First-principles data

## SnSi4 [Cm], -2.4% biaxial strain in the (001) plane
HSEsol results
calculated minimum direct band gap: 1.037 eV

## ordered Ge$_{0.75}$Si$_{0.25}$ [P3m1]
HSE06 hybrid DFT results
calculated minimum direct band gap: 0.586 eV